Calculated properties

DFT-r2SCAN gives CaLa2MgRu (space group P4/mmm) a hyperbolic window width of 0.00 eV and an average imaginary part of the interband relative permittivity (800–2500 nm) of 38.

r2SCAN+rVV10 gives Al3Te3I (space group Pnma) a mean net atomic charge of Te from Bader analysis of -1.32 e and a mean net atomic charge of I from Bader analysis of -0.73 e.

DFT-r2SCAN predicts that Pt7Ag5 (space group Pmm2) has a dNN(Ag–Ag) of 2.72 Å and a dNN(Pt–Pt) of 2.76 Å.

DFT-r2SCAN predicts that Sr2Ag3Sn (space group Pmc2_1) has a 4d-projected electron count per Ag site in the occupied bands of 9.9, an occupied Ag 4d band centre relative to EF of -4.88 eV, a 5s-projected electron count per Sn site in the occupied bands of 1.7, an occupied Sn 5s band centre relative to EF of -7.28 eV, a 5p-projected electron count per Sn site in the occupied bands of 3.8 and an occupied Sn 5p band centre relative to EF of -1.90 eV.

DFT-r2SCAN predicts that PdPtAg2 (space group R3m) has a real permittivity ε′ at 633 nm of -7.8 and an imaginary part of the dielectric constant at a wavelength of 633 nm of 15.

DFT-r2SCAN gives HfTi6Sn6 (space group P6/mmm) a largest local spin moment inside an integration sphere of 0.71 Bohr magnetons.

DFT-r2SCAN predicts that W2Ru5Ir (space group I4/mmm) has a L* of 85, an a* of -1, a CIE b* of 0.00 and a CIELAB chroma C* of 1.

DFT-HSE06 predicts that CaSb3O4Br3 (space group I4mm) has a theoretical minimum direct energy gap of 1.92 eV, a theoretical band-gap energy (incl. SOC) of 1.66 eV and a theoretical direct band gap with SOC of 1.86 eV.

r2SCAN+rVV10 gives CsUTiSe5 (space group Pmma) a mean atoms-in-molecules (AIM) basin volume for Cs of 35.5 Å3, a mean atoms-in-molecules (AIM) basin volume for U of 19.7 Å3, a mean atoms-in-molecules (AIM) basin volume for Ti of 9.6 Å3 and a mean atoms-in-molecules (AIM) basin volume for Se of 30.8 Å3.

GW (G0W0 from r2SCAN) gives Na2SiO3 (sodium metasilicate) (space group Cmc2_1) a theoretical energy gap of 7.6 eV.

DFT-r2SCAN gives Sm4Pd4Si3 (space group C2/c) a cell volume per atom of 20 Å3/atom.

r2SCAN+U predicts that K2AgCeBr6 (space group P2_1/c) has a mean energy of the filled cerium 4f states measured from the valence band edge of -0.13 eV, a 4p-projected electron count per Br site in the occupied bands of 5.5 and a mean energy of the filled bromine 4p states measured from the valence band edge of -2.38 eV.

r2SCAN+rVV10 gives La4ReBr5 (space group C2/m) an unscreened plasma energy of the conduction electrons of 1.01 eV, a smallest principal Drude plasma energy ħω_p of 0.28 eV, an energy of the lowest-lying plasmon of 0.82 eV, a transparency bandwidth above the plasmon resonance of 0.00 eV, a solar absorptance of an opaque sample of 73 % and a visible transmittance T_vis at a film thickness of 10 nm of 58 %.

DFT-r2SCAN predicts that SrAgSn2 (space group Cmcm) has a L* of 77, an a* of -1, a CIE b* of -1 and a CIELAB chroma C* of 2.

DFT-HSE06 predicts that Rb2AgCrSe4 (space group Fddd) has a theoretical minimum direct energy gap of 0.75 eV.

DFT-HSE06 gives RbNiNpS3 (space group P2_1/m) a theoretical energy gap of 0.0 eV.